Simulation summary

Compound  Symmetry  Functional  CBM effective mass [m_e]
Cs2SeTeS  Cc  PBEsol  0.52